Calculated properties

Within PBE0-D3(BJ), gaseous InH3 is found to have a molecular dipole moment of 0.00 D, an energy of the highest-lying occupied molecular orbital of -8.17 eV, a calculated ΔE_HOMO-LUMO of 6.27 eV, a ZPE correction to the electronic energy of 43.5 kJ mol⁻¹, an absolute entropy at 298 K (standard state) of 229 J/(mol K) and a strongest IR band position (harmonic) of 1812 cm⁻¹.
gaseous SiEt(OMe)3 was studied in PBE0-D3(BJ), where its molecular dipole moment equals 1.09 D, its energy of the highest-lying occupied molecular orbital equals -7.84 eV, its calculated ΔE_HOMO-LUMO equals 7.66 eV, its ZPE correction to the electronic energy equals 510.4 kJ mol⁻¹, its absolute entropy at 298 K (standard state) equals 491 J/(mol K) and its strongest IR band position (harmonic) equals 1147 cm⁻¹.
Within rev-vdW-DF2, gaseous Nb(acac)(OMe)2Cl2 (from the crystal with space group P21/c, 4 formula units per primitive cell) is found to have an electric dipole moment of 3.24 D, a mean distance between bonded niobium and chlorine atoms of 2.392 angstrom and a mean distance between bonded niobium and oxygen atoms of 1.982 angstrom.
gaseous TeH(SMe) was studied in PBE0-D3(BJ), where its molecular dipole moment equals 1.47 D, its energy of the highest-lying occupied molecular orbital equals -6.56 eV, its calculated ΔE_HOMO-LUMO equals 5.02 eV, its ZPE correction to the electronic energy equals 119.6 kJ mol⁻¹, its absolute entropy at 298 K (standard state) equals 324 J/(mol K) and its strongest IR band position (harmonic) equals 2099 cm⁻¹.
Within scalar-relativistic r²SCAN, a two-atom system of uncharged Mo and Cs in free space (lowest-energy state found, μ > 0 for Cs(δ+) polarity) is found to have a dipole moment μ at an interatomic distance of 0.8 Å of 2.91 D, a dipole moment μ at an interatomic distance of 0.9 Å of 3.47 D, a dipole moment μ at an interatomic distance of 1 Å of 3.31 D, a dipole moment μ at an interatomic distance of 1.1 Å of 2.40 D, a dipole moment μ at an interatomic distance of 1.2 Å of 1.27 D and a dipole moment μ at an interatomic distance of 1.3 Å of 0.15 D.
a two-atom system of uncharged Ti and Kr in free space (lowest-energy state found, μ > 0 for Kr(δ+) polarity) was studied in scalar-relativistic r²SCAN, where its dipole moment μ at an interatomic distance of 0.6 Å equals 2.74 D, its dipole moment μ at an interatomic distance of 0.7 Å equals 2.16 D, its dipole moment μ at an interatomic distance of 0.8 Å equals 0.44 D, its dipole moment μ at an interatomic distance of 0.9 Å equals 0.99 D, its dipole moment μ at an interatomic distance of 1 Å equals 0.52 D and its dipole moment μ at an interatomic distance of 1.1 Å equals 0.48 D.
gaseous W(CO)4(SMe2) (name: tetracarbonyl(dimethyl sulfide)tungsten) was studied in ωB97M-V without VV10//ωB97X-D3(BJ), where its electric dipole moment equals 6.91 D.
a two-atom system of uncharged F and Si in free space (lowest-energy state found, μ > 0 for Si(δ+) polarity) was studied in scalar-relativistic r²SCAN, where its dipole moment μ at an interatomic distance of 0.1 Å equals 3.67 D, its dipole moment μ at an interatomic distance of 0.125 Å equals 3.38 D, its dipole moment μ at an interatomic distance of 0.15 Å equals -1.91 D, its dipole moment μ at an interatomic distance of 0.2 Å equals -2.30 D, its dipole moment μ at an interatomic distance of 0.25 Å equals -2.87 D and its dipole moment μ at an interatomic distance of 0.3 Å equals -3.45 D.
Within PBE0-D3(BJ), gaseous [CuH]2 is found to have a molecular dipole moment of 5.64 D, an energy of the highest-lying occupied molecular orbital of -6.16 eV, a calculated ΔE_HOMO-LUMO of 3.23 eV, a ZPE correction to the electronic energy of 34.1 kJ mol⁻¹, an absolute entropy at 298 K (standard state) of 281 J/(mol K) and a strongest IR band position (harmonic) of 1178 cm⁻¹.
gaseous RuH(CH3O)(dmbd)(CO)2 (dmbd: 2,3-dimethylbutadiene) was studied in ωB97X-D3(BJ) (remark: a species has a lower, rearranged form), where its electric dipole moment equals 4.62 D.
Within ωB97M-V without VV10//ωB97X-D3(BJ), gaseous Ti(iPr)(OMe)3 (name: isopropyltrimethoxotitanium) is found to have an electric dipole moment of 1.37 D.
Within ωB97M-V without VV10//ωB97X-D3(BJ), gaseous AlCl2(OSiH3) (name: dichloro(siloxo)aluminium) is found to have an electric dipole moment of 0.88 D.
Within ωB97M-V without VV10//ωB97X-D3(BJ), gaseous SnEt4 (name: tetraethyltin) is found to have an electric dipole moment of 0.01 D.
an isolated pair of neutral Si and P atoms (lowest electronic state found, positive if the P end is positive) was studied in scalar-relativistic r²SCAN, where its dipole moment μ at an interatomic distance of 1.5 Å equals -0.98 D, its dipole moment μ at an interatomic distance of 1.6 Å equals -1.11 D and its dipole moment μ at an interatomic distance of 1.8 Å equals -1.30 D.
a two-atom system of uncharged S and Br in free space (lowest-energy state found, μ > 0 for Br(δ+) polarity) was studied in scalar-relativistic r²SCAN, where its dipole moment μ at an interatomic distance of 0.5 Å equals 0.48 D, its dipole moment μ at an interatomic distance of 0.6 Å equals 1.08 D, its dipole moment μ at an interatomic distance of 0.7 Å equals 1.49 D, its dipole moment μ at an interatomic distance of 0.8 Å equals 1.59 D, its dipole moment μ at an interatomic distance of 0.9 Å equals 1.20 D and its dipole moment μ at an interatomic distance of 1 Å equals 1.02 D.
gaseous InMe(OH) (name: hydroxo(methyl)indium) was studied in ωB97M-V without VV10//ωB97X-D3(BJ), where its electric dipole moment equals 1.98 D.